Calculated properties

Ce(Zn) in zinc(II) oxide (net charge +2 e) was studied in PBEsol, where its on-site force constant of Ce along the softest direction equals 13.6 eV/Å², its on-site force constant of Ce along the intermediate principal axis equals 19.9 eV/Å² and its largest eigenvalue of the on-site force-constant matrix of Ce equals 19.9 eV/Å².